First-principles data

According to r²SCAN, Mg4Pd5Cu (P4/mmm) has a reflectance (450 nm) of 55 %, a reflectance (550 nm) of 61 %, a reflectance (633 nm) of 69 % and a reflectance (650 nm) of 70 %.

According to r²SCAN, La2Zn4GaAl3 (#115) has a reflectance (450 nm) of 57 %, a reflectance (550 nm) of 58 %, a reflectance (633 nm) of 59 % and a reflectance (650 nm) of 59 %.

According to r²SCAN, PdZr2S4 (#227) has a reflectance (450 nm) of 36 %, a reflectance (550 nm) of 39 %, a reflectance (633 nm) of 46 % and a reflectance (650 nm) of 46 %.

At the r²SCAN level, Sc2RuGe2 (#127) shows a reflectance (450 nm) of 47 %, a reflectance (550 nm) of 44 %, a reflectance (633 nm) of 48 % and a reflectance (650 nm) of 48 %.

According to r²SCAN+rVV10, La6Si2SbTe3 (#12) has a reflectance (450 nm) of 35 %, a reflectance (550 nm) of 33 %, a reflectance (633 nm) of 31 % and a reflectance (650 nm) of 31 %.

At the r²SCAN level, CaY2Pt9 (#166) shows a reflectance (450 nm) of 55 %, a reflectance (550 nm) of 60 %, a reflectance (633 nm) of 62 % and a reflectance (650 nm) of 62 %.

According to r²SCAN, Co2CrGa (#225) has a reflectance (450 nm) of 62 %, a reflectance (550 nm) of 57 %, a reflectance (633 nm) of 53 % and a reflectance (650 nm) of 52 %.

According to r²SCAN, Co2Ir3 (R-3m) has a reflectance (450 nm) of 68 %, a reflectance (550 nm) of 74 %, a reflectance (633 nm) of 77 % and a reflectance (650 nm) of 77 %.

According to r²SCAN, La2AgZn4Si3 (P-4m2) has a reflectance (450 nm) of 54 %, a reflectance (550 nm) of 54 %, a reflectance (633 nm) of 54 % and a reflectance (650 nm) of 54 %.

At the r²SCAN level, Ti8Al4CN3 (#164) shows a reflectance (450 nm) of 51 %, a reflectance (550 nm) of 48 %, a reflectance (633 nm) of 44 % and a reflectance (650 nm) of 43 %.

According to r²SCAN, α-PdSn2 has a reflectance (450 nm) of 66 %, a reflectance (550 nm) of 66 %, a reflectance (633 nm) of 63 % and a reflectance (650 nm) of 63 %.

According to r²SCAN, Sr2Ga3Ge4 (Cmce) has a reflectance (450 nm) of 61 %, a reflectance (550 nm) of 64 %, a reflectance (633 nm) of 67 % and a reflectance (650 nm) of 67 %.

According to r²SCAN, Sr2Cu9Al (Cmmm) has a reflectance (450 nm) of 55 %, a reflectance (550 nm) of 66 %, a reflectance (633 nm) of 72 % and a reflectance (650 nm) of 74 %.

At the r²SCAN level, La2Bi2O7 (#227) shows a reflectance (450 nm) of 17 %, a reflectance (550 nm) of 20 %, a reflectance (633 nm) of 15 % and a reflectance (650 nm) of 14 %.

According to r²SCAN, Sc4RhIn12 (#229) has a reflectance (450 nm) of 60 %, a reflectance (550 nm) of 56 %, a reflectance (633 nm) of 57 % and a reflectance (650 nm) of 58 %.

According to r²SCAN, BaMg2PtZn (#107) has a reflectance (450 nm) of 53 %, a reflectance (550 nm) of 65 %, a reflectance (633 nm) of 68 % and a reflectance (650 nm) of 69 %.